DFT results

We ran r2SCAN meta-GGA on orthorhombic La2Ni2Sn [No. 65] and found that its ΔEf is -0.52 eV per atom.